DFT results

r²SCAN predicts that BaIr$_2$GaAs (I4mm) has a volume of 21.3 Å³ per atom.